Simulation summary

K2PbSnTe4 (I-42m) | r2SCAN+rVV10 | electron eff. mass (ab plane) 0.65 m_0 | electron effective mass along c 0.19 m_0
Rb3Cd2Cl7 (I4/mmm) | r2SCAN+rVV10 | electron eff. mass (ab plane) 0.35 m_0 | electron effective mass along c 1.6 m_0
rhombohedral Al3O3N (R-3m, #166) | r2SCAN | electron eff. mass (ab plane) 0.38 m_0 | electron effective mass along c 0.41 m_0
rhombohedral Li3Tl3CdBr8 (R-3m, #166) | r2SCAN+rVV10 | electron eff. mass (ab plane) 0.46 m_0 | electron effective mass along c 0.37 m_0
CaMgSc4S8 (R3m) | r2SCAN | electron eff. mass (ab plane) 0.83 m_0 | electron effective mass along c 1.0 m_0
monoclinic CaSiP2 (C2/c, #15) | r2SCAN | effective electron mass at 2° to the a direction 0.33 m_0 | electron effective mass along [010] 0.38 m_0 | electron effective mass in a direction tilted 2 degrees from the perpendicular to the ab plane 0.96 m_0
monoclinic Pb2ZnTeO6 (C2/m, #12) | r2SCAN | electron effective mass along [010] 0.46 m_0 | mn* at 4° to the bc-plane normal 0.53 m_0 | electron effective mass at 4° from the c axis 0.65 m_0
Ce2SnAt2 (R-3m) | r2SCAN+rVV10 | electron eff. mass (ab plane) 0.37 m_0